First-principles data

Formula, Symmetry, Theory, Bulk modulus [GPa]
BiMgSe2Br, #12, PBEsol, 35